We ran r²SCAN+rVV10 on a surface Si atom (bonded to Si and 2 Ge, and to O of the adsorbate; 1.5 Å below the adsorbate-free surface's top heavy atom) beside reacted AlMe2(OiPr) (turned into C5H14AlO2 (with OH from the slab, on Si)) on Si0.5Ge0.5(100), with OH on each dimer's Si and H on its Ge, on alternate sides of the row (coverage 0.82 per nm²) (remark: one random arrangement of the alloy; other products may be lower) and found that its internuclear distance of the silicon-silicon bond is 2.39 Å, its shortest Si–Ge bond length is 2.40 Å, its max. Si-Ge bond distance is 2.46 Å and its length of the Si-O bond to the adsorbed species is 1.73 Å.

We ran rev-vdW-DF2 on r²SCAN+rVV10 geometries on the reaction Hf-O + NH3 → Hf-NH2 + H-O of one molecule with one Hf-O bond in amorphous-phase Hf2Si2O5N2 (single representative site, Hf-O length 2.33 Å, attacked Hf coordination 5 O + 2 N, leaving O coordination 1 Si + 2 Hf, angles at O of 87 and 108 deg to the bond) (remark: the same calculation in r2SCAN+rVV10 missed its lab check on reaction energies; a learned potential made the glass; other bonds change too; the search is unsure in glasses with a metal; the attacked bond doesn't fully break) and found that its energy of reaction from the separated gas molecule and glass, negative when energetically favored is 1.17 eV.